| crystal | space group | system | theory | remark | result |
|---|---|---|---|---|---|
| Ba2Sr2MoRuO8 | #38 | (001) in-plane biaxial strain of +1% | DFT (PBE) | doubtful: the gap is so narrow that the bands may be inverted | hole eff. mass (directional harmonic avg.) 2.036 m_0 |
| Mg2Zn3O5 | I-4m2 | +1.5% uniaxial strain along [001], other dimensions held | DFT (LDA) | - | hole eff. mass (directional harmonic avg.) 0.799 m_0 |
| CaMgAsI | #25 | - | DFT (PBEsol) | doubtful | hole eff. mass (directional harmonic avg.) 1.900 m_0 |
| ZnHfSb2 | #160 | - | DFT (PBE) | doubtful: the gap is so narrow that the bands may be inverted | hole eff. mass (directional harmonic avg.) 0.402 m_0 |
| Ga3AlAs4 | #25 | - | DFT (PBEsol) | - | hole eff. mass (directional harmonic avg.) 0.112 m_0 |
| Ga5Al3Se8 | P3m1 | - | PBE+D2 | - | hole eff. mass (directional harmonic avg.) 0.305 m_0 |
| Hf3ZrO8 | #111 | (001) in-plane biaxial strain of -1.5% | DFT (r2SCAN) | - | hole eff. mass (directional harmonic avg.) 1.267 m_0; mean in-plane normal stress in the tension-positive convention -9.418 GPa |
| GaAl3N4 | Cc | - | TPSS | - | hole eff. mass (directional harmonic avg.) 0.585 m_0 |
| α-LiH2N | - | (110) in-plane biaxial strain of -1.5% | DFT (PBEsol) | doubtful: two programs disagree under PBEsol | hole eff. mass (directional harmonic avg.) 3.663 m_0 |
| GaB4P5 | #8 | shear strain of +2.4% between the [001] and [010] directions | DFT (PBE) | doubtful | hole eff. mass (directional harmonic avg.) 0.316 m_0 |
| Zn2SSe | #115 | (110) in-plane biaxial strain of +1.5% | PBE+D3(BJ) | - | hole eff. mass (directional harmonic avg.) 0.303 m_0; elastic strain energy 2.255 meV/atom; mean in-plane normal stress in the tension-positive convention 1.158 GPa |
| Mg2Zn4S5Se | P3m1 | - | DFT (PBE) | - | hole eff. mass (directional harmonic avg.) 0.649 m_0 |